First-principles data

- a-InGaZnO4 cooled at a rate of 270 × 10¹² K/s, H atom (neighbours Zn at 1.74 Å (which has 4 O), In at 1.98 Å (5 O), Zn at 2.10 Å (4 O); nearest O at 2.43 and 2.51 Å) at interstitial H (charge -1; as H on metal; nearest metals Zn at 1.7 Å, In at 2.0 Å, Zn at 2.1 Å, Ga at 2.7 Å and Ga at 3.4 Å): HSE06 on r2SCAN geometries (remark: such values missed their lab check, which had only other elements; a learned potential made the glass; usually not the lowest form at this charge; the sign means little, as η is near 1) quadrupolar coupling C_Q(²H) -0.036 MHz, asymmetry parameter η of the electric field gradient tensor 0.98